Simulation summary

[r2SCAN+rVV10] hydroxylated monoclinic ZrO2(001), with 7.5 bridging OH per nm², reaction O-Ta(NMe2)4* + H2O → O-Ta(NMe2)3(OH)* + HNMe2 (co-reactant's ligand exchange; following O-H* + Ta(NMe2)5 → O-Ta(NMe2)4* + HNMe2; the grafted Ta is bonded to two O of the surface), 1.07 nm² cell (remark: the saddle covers only a later part of the step): ΔZPE (adsorbed reactants → transition state) = -0.04 eV, change in zero-point energy from the separated reactants to the transition state = 0.07 eV
[r2SCAN+rVV10] hydroxylated hexagonal La2O3(0001) surface with 10.0 OH/nm², reaction O-H* + O-La(C5H5)2* → (O)2La(C5H5)* + CpH (later ligand exchange; following O-H* + LaCp3 → O-La(C5H5)2* + CpH; the grafted La is bonded to one O and two OH of the surface), A = 1.20 nm² per surface cell: zero-point correction to the activation barrier = -0.09 eV, ΔE_ZPE of the reaction, with the products at infinite separation = -0.03 eV
[r2SCAN+rVV10] otherwise H-saturated Si(001)(2×1), reaction PCl3(g) → PCl2* + Cl* (dissociative adsorption) at neighbouring atoms of two dimers in one row (bare Si and bare Si), A = 2.36 nm² per surface cell: zero-point vibrational energy (ZPVE) correction to the barrier height, measured from the adsorbed state = -0.01 eV, ΔE_ZPE of the TS with respect to the separated reactants = 0.02 eV, ZPE contribution to the adsorption energy of the precursor state before reaction = 0.03 eV, ZPE correction to the reaction energy, separated reactants → product = 0.04 eV
[r2SCAN+rVV10] bare Ni(111) surface, reaction H2 → H* + H* (dissociative adsorption), A = 0.83 nm² per surface cell: zero-point vibrational energy (ZPVE) correction to the barrier height, measured from the adsorbed state = -0.09 eV, ΔE_ZPE of the TS with respect to the separated reactants = 0.01 eV, ZPE contribution to the adsorption energy of the precursor state before reaction = 0.10 eV, ZPE correction to the reaction energy, separated reactants → product = 0.09 eV
[r2SCAN+rVV10] AlAs (110) surface, otherwise clean, reaction PHC(CH3)3* → PH* + H* + CH2C(CH3)2(g) (β-hydride elimination; the group's β H atom goes to a surface As atom that is bonded to its site) at two bonded surface atoms (Al-PHC(CH3)3 and As-H), A = 1.36 nm² per surface cell: zero-point correction to the activation barrier = -0.17 eV, ΔE_ZPE of the reaction, with the products at infinite separation = -0.24 eV
[r2SCAN+rVV10] hydroxylated anatase TiO2(001) with 4.7×10¹⁴ cm⁻² terminal OH groups, reaction OH* + phenol → OPh* + H2O (surface group's replacement), A = 1.28 nm² per surface cell: zero-point vibrational energy (ZPVE) correction to the barrier height, measured from the adsorbed state = -0.09 eV, ΔE_ZPE of the TS with respect to the separated reactants = -0.04 eV, ZPE contribution to the adsorption energy of the precursor state before reaction = 0.05 eV, ΔZPE of reaction (separated reactants → separated products) = -0.06 eV
[r2SCAN+rVV10] bare SnO2 rutile (110), etch step *OH + *OH → *O + H2O(g) (H2O forming from OH and a neighbouring OH; once the site has reacted with 2 HBr), simulation cell of 1.29 nm² (remark: sensitive to the slab's thickness; the initial surface may have a lower form): zero-point correction to the activation barrier = -0.13 eV, ZPE correction to ΔE to the separated products = -0.13 eV
[r2SCAN+rVV10] GaN (10-10) surface, otherwise clean, reaction GaCl2* + H* → GaCl* + HCl(g) (elimination from an adsorbed fragment; the group's Cl leaves with the other site's H) at two bonded surface atoms (Ga-H and N-GaCl2), A = 1.32 nm² per surface cell (remark: the saddle covers only part of the step; the surface rearranged as it relaxed): zero-point correction to the activation barrier = -0.04 eV
[r2SCAN+rVV10] amorphous Si2N2O with NH2, OH and NH surface densities of 1.7, 3.4 and 3.4 nm⁻², respectively, etch step (*NH)2(*O)Si(OH) + HF(g) + NH3(g) → (*NH)(*O)SiF(OH) + *NH2 + NH3(g) (HF breaking the Si-N back bond, with NH3 as the proton's relay), Si site with initial bond lengths Si-O 1.62, 1.66 Å and Si-N 1.70, 1.73 Å, breaking the 1.73 Å bond, 1.18 nm² cell (remark: a proton is already shared or passed in the adsorbed state; one patch of a glass that a learned potential made; one site of one small amorphous model; the surface is metastable, as it has a lower form): ZPE correction to Ea (adsorbed state → TS) = 0.02 eV, ΔZPE for co-adsorption of both molecules prior to reaction = 0.22 eV
[r2SCAN+rVV10] bare Co(0001) surface, reaction Ti(NMe2)4 → Ti(NMe2)3* + NMe2* (dissociative adsorption), A = 0.84 nm² per surface cell (remark: crowded by its periodic images): zero-point vibrational energy (ZPVE) correction to the barrier height, measured from the adsorbed state = -0.02 eV, ΔE_ZPE of the TS with respect to the separated reactants = -0.02 eV
[r2SCAN+rVV10] β-Si3N4(0001) with 6.0 F and 6.0 NH per nm², ligand transfer F* + SiCl2(CH3)2 → Cl* + SiFCl(CH3)2, which hands Cl to a top Si atom (originally bonded to 3 N and 1 F), 1.50 nm² cell: ΔZPE of activation from the adsorbed state = 0.00 eV, ZPVE correction to the saddle-point energy relative to isolated reactants = 0.02 eV, zero-point energy contribution to the adsorption energy prior to reaction = 0.02 eV, ΔZPE of reaction (separated reactants → separated products) = -0.01 eV
[r2SCAN+rVV10] Ge(111) surface with each topmost Ge atom bonded to one H atom, etch step (*Ge)SiHCl2 + HF(g) → *GeH + SiHCl2F(g) (HF breaking the last Si-Ge back bond), simulation cell of 1.25 nm²: ZPE correction to Ea (adsorbed state → TS) = -0.11 eV, ΔE_ZPE of the transition state vs. separated reactants = -0.06 eV, zero-point contribution to the adsorption energy of the reactant = 0.05 eV, ΔZPE of reaction (isolated reactants to isolated products) = 0.01 eV
[r2SCAN+rVV10] HfF4(100), ligand transfer F* + Ti(NMe2)4 → NMe2* + TiF(NMe2)3, which hands NMe2 to a top Hf atom (originally bonded to 6 F), 1.52 nm² cell: ΔZPE of activation from the adsorbed state = -0.02 eV, ZPVE correction to the saddle-point energy relative to isolated reactants = 0.05 eV, zero-point energy contribution to the adsorption energy prior to reaction = 0.07 eV, ΔZPE of reaction (separated reactants → separated products) = 0.04 eV
[r2SCAN+rVV10] β-ZrF4(100) with one extra ZrF4 unit, ligand transfer F* + HBr → Br* + HF, which hands Br to the added Zr atom (originally bonded to 6 F), surface area of 1.54 nm² per cell: ΔZPE of activation from the adsorbed state = -0.05 eV, ZPVE correction to the saddle-point energy relative to isolated reactants = 0.01 eV, zero-point energy contribution to the adsorption energy prior to reaction = 0.06 eV, ΔZPE of reaction (separated reactants → separated products) = 0.06 eV
[r2SCAN+rVV10] (101) surface of α-cristobalite SiO2 with 4.9 Q³ silanols per nm², reaction O-H* + SiMe4 → O-SiMe3* + CH4 (first ligand exchange), in-plane supercell area of 1.63 nm²: ΔZPE (adsorbed reactants → transition state) = -0.01 eV, change in zero-point energy from the separated reactants to the transition state = 0.00 eV, zero-point vibrational energy (ZPVE) correction to the adsorption energy prior to reaction = 0.01 eV, ΔZPE (separated reactants → separated products) = -0.02 eV
[r2SCAN+rVV10] otherwise H-passivated 4H-SiC (11-20) surface, reaction GeH4(g) → GeH3* + H* (dissociative adsorption; GeH3 goes to the C atom and H to the Si atom) at two bonded surface atoms (bare Si and bare C), in-plane supercell area of 1.07 nm²: ΔZPE (adsorbed reactants → transition state) = 0.01 eV, change in zero-point energy from the separated reactants to the transition state = 0.04 eV, zero-point vibrational energy (ZPVE) correction to the adsorption energy prior to reaction = 0.03 eV, ZPE correction to the reaction energy, separated reactants to product = 0.13 eV